DFT results

BEEF-vdW run on CuC4N2H4Cl2 (space group C2/m), sheet, 3 layers (remark: doubtful: the run may have ended in a false, metastable or unconverged electronic or spin state) finished: valence band maximum below the vacuum level = 5.91 eV
r2SCAN+rVV10 run on monoclinic ferrous pyrophosphate (space group P2₁/c), (010) slab, thickness t = 4.9 Å finished: valence band maximum below the vacuum level = 5.22 eV
WC run on tetragonal cadmium cyanamide (space group I4̄2d), (110) slab, thickness t = 13.8 Å finished: valence band maximum below the vacuum level = 5.93 eV
DFT (PBEsol) run on tetragonal SrRbCl₂Br (space group P4/mbm), (100) slab, thickness t = 3.8 Å finished: valence band maximum below the vacuum level = 6.13 eV
DFT (PBEsol) run on monoclinic ZnNaRbS₂ (space group C2/c), (100) slab, thickness t = 10.1 Å finished: valence band maximum below the vacuum level = 4.81 eV
hybrid DFT (HSE06) run on orthorhombic AgScSe₂ (space group P2₁2₁2₁), (001) slab, thickness t = 13.1 Å finished: valence band maximum below the vacuum level = 6.39 eV
hybrid DFT (HSE06) run on Mo₂SSe₃, ultrathin sheet (remark: doubtful) finished: valence band maximum below the vacuum level = 6.07 eV
HISS+SOC run on NaAgF2 (space group R-3m), (010) surface, 9.8 Å film finished: valence band maximum below the vacuum level = 7.03 eV
hybrid DFT (HSE06) run on rhombohedral Ca₄N₂BrI (space group R3̄m), (112̄0) slab, thickness t = 9.3 Å finished: valence band maximum below the vacuum level = 3.88 eV
DFT (r2SCAN) run on monoclinic Sr₂ZnPBi (space group P2₁/m), (010) slab, thickness t = 6.7 Å finished: valence band maximum below the vacuum level = 3.87 eV
rev-vdW-DF2 run on rhodium(III) oxide(II), (100) slab, thickness t = 10.8 Å finished: valence band maximum below the vacuum level = 4.90 eV
hybrid DFT (HSE06) run on InGa5Te3Se3, neutral Se vacancy (site 1 of 3) in a sheet, 36-atom cell (remark: doubtful) finished: valence band maximum below the vacuum level = 5.45 eV